Calculations on a neutral vacant Zn site in chalcopyrite ZnSiAs2 (at the Zn-rich extreme) with r²SCAN yield a defect formation energy of 2.53 eV.
Calculations on a neutral vacant O site in double perovskite Ba2CoWO6 (at the O-rich extreme) with r²SCAN yield a defect formation energy of 5.17 eV.
With r2SCAN+rVV10, we obtain for a neutral vacant Te site in Cs2GeTe4 (Pnma) (at the Te-rich extreme) a defect formation energy of 0.96 eV.
Calculations on a neutral In vacancy in YInSe2 (R-3m) (In-rich) with r²SCAN yield a defect formation energy of -0.06 eV.
Calculations on a neutral vacant O site in Ag2GeO3 (P2_12_12_1) (at the O-rich extreme) with r²SCAN yield a defect formation energy of 2.13 eV.
Calculations on a neutral vacant Mg site in KMgSb (P4/nmm) (at the Mg-rich extreme) with r2SCAN+rVV10 yield a defect formation energy of 2.99 eV.
Calculations on a neutral vacant Te site in Y4AgTe (Pnma) (at the Te-rich extreme) with r2SCAN+rVV10 yield a defect formation energy of 4.72 eV.
Calculations on a neutral vacant Te site in GeTe (Pnma) (at the Te-rich extreme) with r2SCAN+D4 yield a defect formation energy of 1.78 eV.
With r2SCAN+rVV10, we obtain for a neutral Te vacancy in AgCd2AlTe4 (I-42m) (Te-rich) a defect formation energy of 2.79 eV.
With r²SCAN, we obtain for a neutral Mn vacancy in TiMnPt2 (P4/mmm) (Mn-rich) a defect formation energy of 1.77 eV.
With r²SCAN, we obtain for a neutral vacant Nb site in NbO (Pm-3m) (at the Nb-rich extreme) a defect formation energy of 1.58 eV.
Calculations on a neutral vacant O site in Sc2WO6 (P4_2/mnm) (at the O-rich extreme) with r²SCAN yield a defect formation energy of 6.03 eV.
With r²SCAN, we obtain for a neutral O vacancy in CaAl2Si6O16 (P1) (O-rich) a defect formation energy of 5.32 eV.
With r²SCAN, we obtain for a neutral O vacancy in NaTiSi2O6 (C2/c) (O-rich) a defect formation energy of 5.89 eV.
With r²SCAN, we obtain for a neutral vacant O site in AgAlSi3O8 (P-1) (at the O-rich extreme) a defect formation energy of 5.57 eV.
With GGA-PBEsol, we obtain for a neutral vacant Ga site in Zr3GaC2 (P6_3/mmc) (at the Ga-rich extreme) a defect formation energy of 2.43 eV.